Calculations on IrPdSi2 (010) [P21/m, No. 11] (thickness t = 8.8 Å) with DFT-HSE06 yield an electron work function of 4.81 eV.
With PET-MAD-S 1.6 (machine-learned potential), we obtain for NaCuHgGeS4 [C2] an alloy formation enthalpy from the I-42m parent compounds Na2HgGeS4 and Cu2HgGeS4 of 18.31 meV/atom.
With r²SCAN+D3(BJ), we obtain for a neutral Pd vacancy (site 6 of 7) in Pd14ZnAs [Amm2] (32-atom cell, from the pure elements) a formation enthalpy of 1.11 eV.
With DFT-PBEsol, we obtain for the (10-10) surface of PtPd2Au [R-3m] (8.0 Å film) a surface energy per unit area of 1.78 J/m².
Calculations on Sb_{Ag} (q = 0) in Ag2S6SbV3 [P-62m, No. 189] (supercell size: 36 atoms) with MS0 yield an electronic density of states near the Fermi level (within about 0.4 eV) of 0.390 states/eV per atom.
Calculations on Te4VZr2 [C2/m, No. 12] with DFT-r2SCAN yield a cell length a of 14.99 Å, a lattice constant b of 3.979 Å, a unit-cell parameter c of 7.042 Å, a density ρ of 6.614 g/cm^3, a mean nearest-neighbour distance of 2.826 Å and a β (conventional cell) of 117.2 deg.
Calculations on AsSTh [P4/nmm, No. 129] with DFT (LDA) (remark: doubtful) yield an electronic density of states near the Fermi level (within about 0.4 eV) of 0.411 states/eV per atom.
With DFT-r2SCAN, we obtain for Fe_{Ni} in NiRu2Sc3 [P4/mmm, No. 123] (1/4 substitution) a substitution energy E_sub of 1.21 eV.
Calculations on Au3Hf2 [P4/nmm, No. 129] with DFT-r2SCAN yield a V/N of 18.7 Å^3/atom.
With rVV10, we obtain for a nanosheet of SSe3SnTa [Pm, No. 6] (number of layers: 2) a cleavage energy of 0.41 J/m².
With SG4, we obtain for v_{Hg} (q = 0) in Ba2HgSb2 [Cmc21, No. 36] (relative to the pure elements, supercell of 30 atoms) (remark: doubtful: it includes the strain energy of another functional's geometry) a formation enthalpy of 1.80 eV.
With DFT-r2SCAN, we obtain for a neutral F interstitial in CoPbO6At [P312] (27-atom cell) a maximum displacement of a host atom from its unrelaxed position of 0.175 Å.
With DFT-PBEsol, we obtain for Al2CuGaIr4 [Fmm2, No. 42] an electronic density of states near the Fermi level (within about 0.4 eV) of 0.398 states/eV per atom and an alloy formation enthalpy from the I4/mmm parent compounds Ir4CuGa3 and Ir4CuAl3 of 4.262 meV/atom.
Calculations on As3Ga2In (110) [C2221, No. 20] (thickness t = 11.0 Å) with DFT-HSE06 yield an electron affinity of 3.49 eV.
With rVV10, we obtain for a nanosheet of MoS3SeW [Cm, No. 8] (number of layers: 3) (remark: doubtful) an electron affinity of 5.35 eV.
Calculations on a neutral N interstitial in La2IrRh3Ga4 [P-4m2] (30-atom cell) with r²SCAN+SOC yield an electronic density of states near the Fermi level (within about 0.4 eV) of 0.414 states/eV per atom.